{"formula": "reaction Ru(cymene)(tmm)* → Ru(CH2C(CH)CH2)(cymene)* + H* on Ru(0001) precovered with 5.0 O per nm²", "case": "1.59 nm² cell, cymene: p-cymene, tmm: trimethylenemethane", "xc": "r2SCAN+rVV10//rev-vdW-DF2", "remark": "the same calculation in rev-vdW-DF2 missed its lab check on clean surfaces' barriers; the barrier may be too low, as DFT didn't follow the whole path; any barrier to entering the layer is left out", "apparent activation barrier, referenced to the gas-phase reactant [eV]": -1.31}
{"formula": "Mn impurity at the coincidence-matched Rh(111)/Ta(110) (bcc) heterointerface", "case": "one impurity atom per 0.75 nm², near-coincidence match of 6:5 surface cells, in-plane rotation 19.5°, misfit accommodated by straining the tantalum -0.4% and -2.4%", "xc": "r²SCAN", "remark": "not checked against measurements; an idealized interface, with no sites tried inside the Ta", "impurity segregation energy from substitutional solution in bulk rhodium, energetically most favourable site (negative if bound) [eV]": -0.08}
{"formula": "H₂O adsorbate on NiAl(100), Al-terminated", "xc": "optB88-vdW//rev-vdW-DF2", "remark": "the same calculation in rev-vdW-DF2 missed its lab check", "binding energy to the surface (negative if bound) [eV]": -0.87}
{"formula": "β-phase Si₃N₄ (0001) surface with areal densities of 6.0 NH₂/nm² and 6.0 NH/nm²", "case": "band of the antisymmetric deformation of CH3 bonded to O (mixed with the antisymmetric deformation of CH3 bonded to C; 2 modes per cell) at the reacting site after the step N-H* + Hf(MeCp)2Me(OMe) → N-Hf(MeCp)2(OMe)* + CH4, supercell cross-section 1.5 nm²", "xc": "GGA-PBEsol", "remark": "not checked against measurements; the product may have lower forms", "integrated IR absorption intensity per cell, polarised along the surface normal [km/mol]": 4.0}
{"formula": "an extra Rh atom in amorphous W2N", "case": "relaxed from the largest voids, mean over sites", "xc": "PBEsol on r2SCAN geometries", "remark": "not checked against measurements; a learned potential made the glass; the glass settled further at some sites; an estimate, as the glass settled further at some sites", "dissolution energy relative to bulk Rh [eV]": -0.17}
{"formula": "α-cristobalite SiO₂(101) slab terminated by 4.9 single Si–OH groups per nm² of surface", "case": "etch step (*NH)SiF3 + HF(g) + H2O(g) → *NH2 + H2O(g) + SiF4(g) (HF breaking the last Si-N back bond, with H2O as the proton's relay), supercell cross-section 1.63 nm²", "xc": "r2SCAN+rVV10", "remark": "this method missed its lab check on barriers; a lower path may exist; the reference surface relaxed to a lower form", "E(TS) − E(separated reactants) [eV]": -0.47}
{"formula": "ZrF₄ (β polymorph), (100) surface", "case": "top Zr atom (originally bonded to 6 F) carrying 1 NMe3, 1.54 nm^2 surface supercell", "xc": "r2SCAN+rVV10", "Bader charge of the Zr atom [e]": 2.84, "total ligand charge from Bader analysis [e]": 0.19, "Zr atom outward displacement [Å]": 0.08, "shortest Zr–surface bond length [Å]": 2.06, "number of bonds anchoring the zirconium atom to the surface that remain": 5}
{"formula": "low-density a-InGaZnO₄ model with ρ = 5.53 g·cm⁻³", "case": "O atom (of a hydroxyl; neighbours Ga at 1.95 Å (which has 4 O), Zn at 1.98 Å (4 O); H at 1.002 Å; 1.0 Å from the defect) at interstitial H (charge +1; as a hydroxyl; nearest metals Ga at 2.3 Å, Zn at 2.3 Å, Zn at 2.7 Å, Ga at 2.8 Å and In at 3.0 Å)", "xc": "HSE06 ΔSCF on r2SCAN geometries", "remark": "a learned potential made the glass; without the cell's charged background, about 0.2 eV higher per unit of positive charge", "O 1s core-level binding energy shift relative to the O average in the defect-free film [eV]": 1.27}